First-principles data

Crystal, Symmetry, System, Method, Remark, m_e* [m_0]
rhombohedral CdBi2S4 (cadmium bismuth sulfide), "R-3m, #166", -, PBEsol+D3(BJ), -, 0.22
monoclinic AlGaTeSSe, "Pc, #7", -, GLLB-SC, doubtful, 0.68
monoclinic Y4Ag4Se3STe4, "Pm, #6", +1.8% shear deformation between [001] and [010], DFT (PBEsol), doubtful, 0.61
trigonal CsCdInCl6 (cesium cadmium indium chloride), "P312, #149", -, DFT (PBEsol), -, 0.64
triclinic C4H6N4O3Se2, "P-1, #2", under biaxial strain of -1.6% in the (100) plane, r2SCAN+D3(BJ)-ATM, -, 3.54
triclinic C10H10O4Te2, "P-1, #2", under 1 GPa, rVV10, doubtful, 1.61
Mg3ZnPb2S4Se2, P1, on the lattice of Mg3ZnCd2S4Se2, AM05, -, 0.77
Ag4CuCl5, R3m, +0.8% biaxial strain in the (0001) plane, DFT (r2SCAN), -, 0.30
orthorhombic SrLaAgSTe2, "Cmcm, #63", -, DFT (r2SCAN), -, 0.61
tetragonal Hf2ZrSiO8, "P-42m, #111", in the Hf2ZrTiO8 lattice, DFT (PBEsol), -, 1.96
trigonal sulfur, "P3221, #154", -, PBEsol+D3(BJ), -, 0.83
Sc2TaNbO8, Pnc2, at 4 GPa, DFT (r2SCAN), -, 1.69
rhombohedral LiCoSi2O6, "R3, #146", -, DFT (r2SCAN), -, 3.31
monoclinic RbKC2 (rubidium potassium carbide), "Cc, #9", -, DFT (PBEsol), -, 1.54
BiPTe2S4, P1, at 2 GPa, TASK, "doubtful: the cells may differ in a second way, such as a distortion that only some of them made, so their differences needn't come from the stated change", 0.50
SiCl4, I-43m, at 1.5 GPa, r2SCAN+rVV10, -, 0.77
monoclinic YGaAl2N4 (yttrium gallium aluminum nitride), "C2/m, #12", in the InGaAl2N4 lattice, hybrid DFT (HSE06), -, 0.43
tetragonal aluminum telluride, "I41md, #109", -, BLYP, -, 0.40
monoclinic C18H8N4O2, "C2/m, #12", uniaxial [100] strain of +2%, AK13, doubtful, 3.71
trigonal Ce2HfO6 (cerium hafnium oxide), "P-3m1, #164", uniaxial [0001] strain of -2%, DFT (r2SCAN), doubtful, 4.24
monoclinic CaPb2Te3 (calcium lead telluride), "C2/m, #12", -, DFT (r2SCAN), -, 0.19
monoclinic C12H16CdN2S8, "C2/m, #12", under biaxial strain of -0.8% in the (010) plane, r2SCAN+D3(BJ), doubtful, 1.65
tetragonal Cs2ScI5 (cesium scandium iodide), "P4/mmm, #123", uniaxial [001] strain of +1.5%, optB86b-vdW, doubtful, 3.15
monoclinic C2HgN2Se2, "C2/m, #12", -, HSE06+D3, -, 0.63
monoclinic C4Cl6, "C2/m, #12", -, DFT (LDA), doubtful, 1.92
tetragonal Cs2GeCl3Br, "I4mm, #107", in the Cs2SnCl3Br lattice, EV93, -, 0.39
triclinic Li4In2Al2Se3S5, "P1, #1", under biaxial strain of -0.5% in the (100) plane, DFT (r2SCAN), -, 0.36
monoclinic Cs3KAg2Sb2 (cesium potassium silver antimonide), "Pm, #6", -, DFT (r2SCAN), doubtful, 0.45
trigonal Al2TeO6, "P-31m, #162", under biaxial strain of +3% in the (11-20) plane, DFT (LDA), -, 0.29
Mg5ZnSSe5, R3, -, vdW-DF3-opt2, -, 0.18
AgPb2GaS4, Pmn21, -, DFT (PBEsol), -, 0.50
triclinic C20H16, "P-1, #2", under 3 GPa, r2SCAN+D3(BJ), doubtful: the cell isn't fully relaxed, 3.17